Calculated properties

Calculations on SrCuIn3 [I4mm, No. 107] with MACE-MPA-0 (machine-learned potential) yield a lowest ω_opt(Γ) (< 0 if imaginary) of 58.30 1/cm.

Calculations on Ba4SSe3 [R-3m] with PBEsol yield an E_form of -2.09 eV atom⁻¹.

With HSE06, we obtain for a Nb atom occupying a Ta lattice site (NbTa) in Ta2MoMn [P4/mmm, No. 123] (sublattice concentration 1/16) a ΔE_sub of 0.22 eV.

With PBEsol, we obtain for a P atom occupying an O lattice site (PO) (next to 4 Gd) in pyrochlore gadolinium zirconate (sublattice concentration 1/28) a total magnetic moment per cell of 57 Bohr magnetons and a max. atomic spin moment ms of 6.853 Bohr magnetons.